First-principles data

Within optB88-vdW//rev-vdW-DF2, MoCl5* + SiI3* → MoCl4* + SiClI3* over the Mo/Si-terminated (110) surface of the tetragonal polymorph of MoSi2 (remark: the same calculation in rev-vdW-DF2 missed its lab check) is found to have an energy barrier measured from the isolated adsorbed reactants of 0.96 eV.

the reaction Ir(CH2CHCHCH2)(Cp)* + O* → Ir(CH2CHCCH2)(Cp)* + OH* on Ir(211) was studied in r²SCAN+rVV10//rev-vdW-DF2 (remark: the same calculation in rev-vdW-DF2 missed its lab check; the barrier may be far too high, as the path may not begin at the reactant's lowest pose), where its energy barrier measured from the isolated adsorbed reactants equals 1.83 eV.